r2SCAN gives CHfNTi in R3m a CIE L* of 56, a CIELAB a* of 6, a b* coordinate in CIELAB colour space of -10 and a chroma C* of 12.
r2SCAN+rVV10 predicts that Pb7Bi4Se13 in C2/m has an E(VB) − E(VB−1) of 0.14 eV.